Simulation summary

Formula  Space group  Case  Theory  Remark  Result
cubic Ga$_4$As$_3$N  #215  valence-band holes  r2SCAN + SOC  The undoped crystal's own electrons and holes change the coefficient by 10 μV/K or more up to 10²¹ per cm³ at 300 K, up to 10²¹ at 600 K and up to 10²¹ at 900 K, and the second set's often at heavier doping and lower temperature too. Those values hang on the overlap, and on giving electrons and holes the same relaxation time. r2SCAN can close a real gap. HSE06 gives these bands no gap  Seebeck coefficient at 900 K (doping 1e+18 per cm³) 30 μV/K; Seebeck coefficient at 900 K (doping 1e+19 per cm³) 33 μV/K; Seebeck coefficient at 900 K (doping 1e+20 per cm³) 58 μV/K; Seebeck coefficient at 900 K (doping 1e+21 per cm³) 130 μV/K
LaAg2Si2  I4/mmm  -  r2SCAN  -  plasma energy 4.3 eV; root mean square Fermi speed 0.74 ×10⁶ m/s; states of both spins at Fermi level 0.26 per eV per atom; electron phonon coupling lambda 0.24; transport electron phonon coupling 0.24; phonon energy below which half of the transport coupling lies 14 meV
rhombohedral KGdS$_2$  #166  -  r2SCAN+rVV10  -  rms displacement along one axis at 0 K (K) 0.059 Å; rms displacement along one axis at 0 K (Gd) 0.035 Å; rms displacement along one axis at 0 K (S) 0.052 Å
4M-YSeF  -  -  r2SCAN  -  highest phonon frequency 485 cm-1; mean phonon frequency 191 cm-1; Debye temperature of the mean phonon frequency 366 K; widest phonon gap 0 cm-1; zero point energy 35.4 meV/atom; isochoric specific heat at 298 K 0.367 J/(g K)